Computed values

r²SCAN run on W₂MnNi₉ [P4/mmm, #123] finished: theoretical band gap = 0.00 eV
GW (G0W0 from r2SCAN) run on YWO₄ [Cmmm, #65] finished: theoretical band gap = 1.92 eV
HSE run on RbCu₂BrCl₂ [P2₁/m, #11] finished: theoretical band gap = 3.27 eV
r2SCAN+U run on Ba₃NiGe₂O₈ [P3̄m1, #164] finished: theoretical band gap = 3.98 eV
HSE run on Rb₂Pt₃NpO₁₂ [R3̄m, #166] finished: theoretical band gap = 0.00 eV
r²SCAN run on Hf2AuGa2 [P4/mbm] finished: theoretical band gap = 0.00 eV
HSE run on luneburgite Mg₃[BPO₄(OH)₃]₂·6H₂O finished: theoretical band gap = 7.20 eV
HSE run on ZrAs₂Te [Pm, #6] finished: theoretical band gap = 0.23 eV